bare Cu(100), ordered monolayer of the phosphonic acid C4H11O3P (R-PO(OH)2 → RPO3* + H2, R = butyl), 5.26 molecules per nm², 2 per cell by rev-vdW-DF2 (remark: this kind of calculation missed its lab check; such changes were mostly too negative) => change in work function on coating 0.38 eV
monoclinic HfO2, complex formed by C replacing O and interstitial H, 4-fold Hf-coordinated O site, mean distance 2.20 Å, total magnetic moment 1 μB for q = 0 and 0 μB for q = -1, metastable configuration for q = 0 by HISS + one-dimensional multiphonon theory with HSE06 coupling (remark: one charge is never the lowest (negative U); such values missed their lab check badly, and real capture can be far faster) => direct multiphonon capture cross-section at 300 K (electron capture at charge 0) 1.7e-24 cm²
low-density a-InGaZnO4 (ρ = 4.75 g/cm³), Ga atom (bonded to 5 O; to 4 O without the defect; 2.10 Å from the defect) at an O vacancy (charge +2; the missing O was bonded to 1 In, 1 Ga and 1 Zn; nearest metals Ga at 2.1 Å, In at 2.5 Å, Zn at 2.5 Å, In at 3.3 Å and Ga at 3.4 Å) by r2SCAN (remark: such values missed their lab check; a learned potential made the glass) => quadrupole coupling C_Q of ⁷¹Ga -18.8 MHz, field-gradient asymmetry η 0.56
bare Ru(0001), surface Ru atom (bonded to 9 Ru, and to F of the adsorbate; level with the adsorbate-free surface's top heavy atom; one of 3 alike) beside adsorbed atomic F, coverage 0.99 per nm² by PBEsol ΔSCF on r2SCAN+rVV10 geometries (remark: its lab check passed, but had no case like this) => core-level Ru 3d5/2 binding energy (from the Fermi level, calibrated to one measured line) 279.76 eV, core-level Ru 3d5/2 binding-energy shift (relative to the substrate's own line) -0.23 eV
methylated amorphous SiO2 (a model of SiOCH), with 2.8 Si-CH3 and 1.4 OH per nm², tris(acetylacetonato)iridium adsorbed on a full inhibitor layer of (dimethylamino)trimethylsilane (bound by SiMe3(NMe2) + H* → SiC3H9* + C2H7N; 0.7 per nm²), 1.45 nm² cell, gas at 10 Pa by transition-state theory on rev-vdW-DF2//r2SCAN+rVV10 (remark: not checked against measurements; crowded by its periodic images; one patch of a glass that a learned potential made; the slab may have a lower form; with estimated vibrations) => log10 of the equilibrium fractional coverage by the intact molecule, ignoring reactions (250 °C) -7.4
Si(100)-(2×1), with one Cl on each dimer atom, reaction B2H6 → B2H5* + H* (opening one of the surface's Si-Si bonds), 1.18 nm² cell by optB88-vdW//r2SCAN+rVV10 (remark: r2SCAN+rVV10 missed its lab check on barriers) => activation barrier (from the adsorbed state) 2.59 eV, transition-state energy (relative to the separated reactants) 2.34 eV
MgO (Fm-3m), Y on Mg's site, charge +1, no free-carrier scattering, 1e20 defects/cm³ by r2SCAN + T-matrix and Boltzmann transport (remark: this method missed its lab check on dopants that give free carriers; the defect's scattering is probably a little low) => reduction of the lattice thermal conductivity at 300 K 26 %, added thermal resistivity at 300 K 6.6 m K/kW
the Σ57 (871)[-111] symmetric tilt grain boundary in fcc Rh by PBEsol (remark: the same calculation in r2SCAN missed its lab check; a lower structure may exist; may depend on the cell's size) => grain boundary energy 1.414 J/m²
alpha-phase Al2O3 with a clean exposed (0001) plane, ordered monolayer of the phosphonic acid C10H6F17O3P (R-PO(OH)2 → RPO3H* + H*, R = 1H,1H,2H,2H-perfluorodecyl, H* on a surface anion) by optB88-vdW on rev-vdW-DF2 geometries (remark: not checked against measurements; a small difference, which magnifies errors; at one density or more, protons moved, so the layer isn't quite the equation's product; at one density or more, includes a rearrangement of the surface) => reaction energy per added molecule (on going from 2.04 to 2.56 per nm², negative if favourable) -6.0 eV, reaction energy per added molecule (on going from 2.56 to 3.41 per nm², negative if favourable) -2.7 eV
Mo (Im-3m), exchange of a solute Ag atom with a neighboring Mo vacancy, jump vector (0.5, 0.5, 0.5) in fractional coordinates, jump length 2.73 Å by PBEsol + a wind-force scattering model (remark: the same calculation in r2SCAN missed its lab check; its sign is often wrong in transition metals) => electron-wind coefficient K, the wind's effective charge times the resistivity (negative if pushed along the electron flow) (current along the jump) -49 μΩ cm
KAu4Sn2 (I-4c2), crystal structure from r2SCAN by LAK => ballistic conductance per area (across the (001) plane) 0.486 ×10¹⁵ S/m², ballistic conductance per area (across the (100) plane) 0.336 ×10¹⁵ S/m², ballistic conductance per area (across the (110) plane) 0.341 ×10¹⁵ S/m², ballistic conductance per area (across the (101) plane) 0.442 ×10¹⁵ S/m², ballistic conductance per area (across the (111) plane) 0.419 ×10¹⁵ S/m²